Calculated properties

With PBEsol, we obtain for H-terminated diamond (111) under +3% strain (remark: counted from the hydrogen-terminated face) a change in surface stress of 0.000 N/m.

Calculations on C-terminated 3C-SiC(111) with 1/3 ML each of CN, F and P with PBEsol (remark: counted from the hydrogen-terminated face) yield a change in surface stress of -4.51 N/m.